First-principles data

Within hybrid DFT (HSE06), a near-interface V_Si at SiO<sub>2</sub>/relaxed Si<sub>0.5</sub>Ge<sub>0.5</sub>(001) (z = 4.9 Å into Si<sub>0.5</sub>Ge<sub>0.5</sub>, with z = 0 at interface 2, site surrounded by 2 Ge and 2 Si nearest neighbours) (remark: one site in one model; a metastable level; a nearby site is lower; a lower state of another sort isn't counted; this method missed its lab check; includes rebonding) is found to have a vertical level above valence band of Si0.5Ge0.5 (charge 0 to -1) of 0.81 eV, a relaxation energy after the vertical transition (charge 0 to -1) of 0.26 eV, a vertical level above valence band of Si0.5Ge0.5 (charge -1 to 0) of 0.21 eV, a relaxation energy after the vertical transition (charge -1 to 0) of 0.35 eV and a mass-weighted displacement ΔQ between the charge states (0/-1) of 8.7 amu^½ Å.